First-principles data

r2SCAN meta-GGA run on amorphous InGaZnO4 of low density (5.53 g/cm³), O atom (bonded to 1 In, 1 Ga and 1 Zn; 3.17 Å from the defect) at an O vacancy (charge 0; the missing O was bonded to 1 In, 1 Ga and 1 Zn; nearest metals Zn at 1.4 Å, Ga at 1.7 Å, In at 1.9 Å, Zn at 2.8 Å and Zn at 3.4 Å) (remark: such values missed their lab check; a learned potential made the glass) finished: electric quadrupole coupling constant C_Q of the O-17 nucleus = 6.08 MHz, EFG asymmetry parameter η = 0.06